We ran r²SCAN+rVV10 on LiSO3F [#12] and found that its G is 10.2 GPa, its Young's modulus (Y) is 26.0 GPa, its Poisson's ratio is 0.27, its calculated density is 2.41 g cm⁻³, its bulk modulus −V(∂P/∂V) is 18.1 GPa and its A^U is 3.3. We ran r²SCAN on VCrRuAl [F-43m] and found that its G is 114 GPa, its Young's modulus (Y) is 285 GPa, its Poisson's ratio is 0.24, its calculated density is 7.13 g cm⁻³, its bulk modulus −V(∂P/∂V) is 185 GPa and its A^U is 0.20. We ran r²SCAN+rVV10 on CsRbCu2S2 [P21/m] and found that its G is 7.7 GPa, its Young's modulus (Y) is 20.6 GPa, its Poisson's ratio is 0.33, its calculated density is 3.68 g cm⁻³, its bulk modulus −V(∂P/∂V) is 19.6 GPa and its A^U is 1.7. When Sc4RuPd3 [#123] is calculated with r²SCAN, the G is 48.8 GPa, the Young's modulus (Y) is 130 GPa, the Poisson's ratio is 0.33, the calculated density is 7.14 g cm⁻³, the bulk modulus −V(∂P/∂V) is 128 GPa and the A^U is 0.10.